First-principles data

Ag<sub>2</sub>SnSe<sub>2</sub>S (Cmc2<sub>1</sub>)
functional: DD-RSH-CAM
computed band gap energy E<sub>g</sub> from DD-RSH-CAM: 1.18 eV